DFT results

With GGA-PBEsol, we obtain for the band of the skeletal bend at Si bonded to two C, N and O (mixed with the Si-N stretch of N bonded to two C and Si; skeletal bend at N bonded to two C and Si; one mode per cell) at the reacting site after the step O-H* + SiMe3(NC4H8) → O-SiMe2(NC4H8)* + CH4 on α-cristobalite SiO2(101) with a single-silanol density of 4.9 nm⁻² (1.6 nm² per periodic cell) (remark: not checked against measurements; the product may have lower forms; less sure, as it couples to atoms that were held) an infrared intensity (per cell, field normal to the surface) of 30 km/mol.